crystal & space group & case & functional & result \\
\hline
trigonal WAlN₂ & P3m1 & (112̄0)-oriented surface, 4.5 Å film & PBEsol & work function Φ 3.5 eV \\
LaYNb2O8 & C2 & P substituting for O (site 2 of 4), 12.5% P & RPBE & total spin magnetic moment of the cell 1 μB; largest on-site spin moment 0.350 μB \\
trigonal HgZn₂Te₃ & P3m1 & (112̄0)-oriented surface, 6.6 Å film & HSE06@PBE & IP 5.6 eV \\
orthorhombic ZnSnPAs & Pmm2 & Al_Zn, 1 in 8 & PET-MAD-S 1.6 (machine-learned potential) & energy of substitution -0.3 eV \\